Computed values

According to DFT (PBEsol), the (10-10) face of Au-Zn compound AuZn5 [P-62m] (film 8.2 angstroms in thickness) has a work function of 4.03 eV.

According to DFT (PBEsol), the (11-20) surface of SrMgGa4 [P-6m2] (6.6 Å film) has a work function of 3.47 eV.

At the DFT (PBEsol) level, the (110) face of cobalt silicide Co5Si [P4/mmm] (film 3.6 angstroms in thickness) shows a work function of 4.75 eV.

According to r²SCAN+D3(BJ)+SOC, the (0001) surface of Fr3As [P63/mmc] (17.0 Å film) (remark: doubtful) has a work function of 1.62 eV.

At the r2SCAN meta-GGA level, an orthorhombic SnTi3(010) slab (film 10.4 angstroms in thickness) shows a work function of 4.03 eV.

According to DFT (PBEsol), a GeNiPd5Si2(010) slab [Amm2] (film 16.9 angstroms in thickness) has a work function of 4.78 eV.

According to DFT (PBEsol), the (110) surface of Mo4Cr [I4/m] (9.7 Å film) has a work function of 4.11 eV.

At the DFT (PBEsol) level, a (100) thin film of iridium nickel boride IrNi3B2 (~11 Å thick ({111} of the parent cubic lattice)) shows a work function of 5.21 eV.